DFT results

With r2SCAN, we obtain for an O atom (bonded to 1 In and 2 Ga at 1.84 to 2.29 Å) in amorphous In-Ga-Zn-O (In:Ga:Zn = 2:3:1) (defect-free, quenched sample 7) (remark: such values missed their lab check; a learned potential made the glass) a C_Q (e²qQ/h) of ¹⁷O of 5.59 MHz and an asymmetry η_Q of the quadrupole coupling tensor of 0.51.
With LAK on r2SCAN geometries, we obtain for an O atom (bonded to 2 In and 1 Ga; 2.61 Å from the defect) at an O vacancy holding two H (charge 0; as two H on metals; the missing O was bonded to 4 In; nearest metals In at 2.1 Å, In at 2.2 Å, In at 2.3 Å, In at 2.4 Å and Ga at 3.2 Å) in amorphous In-Ga-Zn-O (In:Ga:Zn = 4:1:1) (remark: such values missed their lab check; a learned potential made the glass) a C_Q (e²qQ/h) of ¹⁷O of 5.33 MHz.
Calculations on an O atom (bonded to 1 In and 2 Ga; 3.73 Å from the defect) at an O vacancy (charge +2; the missing O was bonded to 1 In and 2 Ga; nearest metals In at 2.2 Å, Ga at 2.4 Å, Ga at 3.2 Å, In at 3.7 Å and Ga at 3.8 Å) in amorphous In-Ga-Zn-O (In:Ga:Zn = 3:2:1) with r2SCAN (remark: such values missed their lab check; a learned potential made the glass) yield a C_Q (e²qQ/h) of ¹⁷O of 5.81 MHz and an asymmetry η_Q of the quadrupole coupling tensor of 0.15.
Calculations on an O atom (bonded to 1 In and 2 Ga; 2.67 Å from the defect) at an O vacancy holding two H (charge +2; as one H on metal and a hydroxyl; the missing O was bonded to 3 Ga; nearest metals Ga at 1.8 Å, Ga at 2.3 Å, Ga at 2.7 Å, Ga at 3.0 Å and Ga at 3.0 Å) in amorphous In-Ga oxide (In:Ga = 1:2) with LAK on r2SCAN geometries (remark: such values missed their lab check; a learned potential made the glass) yield a C_Q (e²qQ/h) of ¹⁷O of 3.85 MHz.
Calculations on an O atom (bonded to 2 Ga and 2 Zn; 3.20 Å from the defect) at an O vacancy holding two H (charge +2; as one H on metal and a hydroxyl; the missing O was bonded to 2 Ga and 1 Zn; nearest metals Ga at 1.7 Å, Ga at 1.9 Å, Zn at 2.3 Å, Zn at 2.7 Å and Ga at 3.4 Å) in a-GaZnO (Ga:Zn = 1:1) with HSE06 on r2SCAN geometries (remark: such values missed their lab check; a learned potential made the glass) yield a C_Q (e²qQ/h) of ¹⁷O of -2.63 MHz.
With HSE06 on r2SCAN geometries, we obtain for an O atom (bonded to 1 In and 3 Zn at 1.96 to 2.16 Å) in amorphous In-Ga-Zn oxide (In:Ga:Zn = 2:1:2) (defect-free, quenched sample 6) (remark: such values missed their lab check; a learned potential made the glass) a C_Q (e²qQ/h) of ¹⁷O of 3.39 MHz.
With HSE06 on r2SCAN geometries, we obtain for an O atom (bonded to 2 In and 1 Ga at 1.85 to 2.27 Å) in a-InGaO (In:Ga = 1:5) (defect-free, quenched sample 3) (remark: such values missed their lab check; a learned potential made the glass) a C_Q (e²qQ/h) of ¹⁷O of 5.04 MHz.
Calculations on an O atom (bonded to 2 In and 2 Zn; 3.66 Å from the defect) at an O vacancy holding two H (charge 0; as one H on metal and a hydroxyl; the missing O was bonded to 2 In and 1 Ga; nearest metals Ga at 1.9 Å, In at 2.3 Å, In at 2.5 Å, Zn at 3.2 Å and Zn at 3.8 Å) in amorphous In-Ga-Zn oxide (In:Ga:Zn = 5:1:6) with HSE06 on r2SCAN geometries (remark: such values missed their lab check; a learned potential made the glass; it may ionize in a larger cell) yield a C_Q (e²qQ/h) of ¹⁷O of -2.48 MHz.
With r2SCAN, we obtain for an O atom (bonded to 4 In; 2.74 Å from the defect) at interstitial H (charge -1; as H on metal; nearest metals In at 1.9 Å, In at 2.0 Å, Zn at 2.9 Å, In at 3.1 Å and In at 3.1 Å) in a-InZnO (In:Zn = 2:1) (remark: such values missed their lab check; a learned potential made the glass; usually not the lowest form at this charge) a C_Q (e²qQ/h) of ¹⁷O of 1.70 MHz and an asymmetry η_Q of the quadrupole coupling tensor of 0.75.
Calculations on an O atom (bonded to 2 In and 2 Ga at 1.92 to 2.17 Å) in a-InGaO (In:Ga = 2:1) (defect-free, quenched sample 4) with HSE06 on r2SCAN geometries (remark: such values missed their lab check; a learned potential made the glass) yield a C_Q (e²qQ/h) of ¹⁷O of -2.43 MHz.
Calculations on an O atom (neighbours Ga at 1.84 Å (which has 4 O), Ga at 1.85 Å (5 O), Ga at 2.02 Å (4 O); 2.54 Å from the defect) at an O vacancy holding two H (charge 0; as two H on metals; the missing O was bonded to 2 Ga and 1 Zn; nearest metals Ga at 1.7 Å, Ga at 1.9 Å, Zn at 2.0 Å, Ga at 3.0 Å and Ga at 3.2 Å) in a-GaZnO (Ga:Zn = 5:1) with r2SCAN (remark: such values missed their lab check; a learned potential made the glass) yield a C_Q (e²qQ/h) of ¹⁷O of 5.27 MHz and an asymmetry η_Q of the quadrupole coupling tensor of 0.15.
With LAK on r2SCAN geometries, we obtain for an O atom (bonded to 2 Ga and 1 Zn; 2.63 Å from the defect) at interstitial H (charge -1; as H on metal; nearest metals Zn at 1.8 Å, In at 2.0 Å, Zn at 2.6 Å, Ga at 2.8 Å and Ga at 2.9 Å) in amorphous In-Ga-Zn-O (In:Ga:Zn = 1:3:2) (remark: such values missed their lab check; a learned potential made the glass; usually not the lowest form at this charge) a C_Q (e²qQ/h) of ¹⁷O of 4.78 MHz.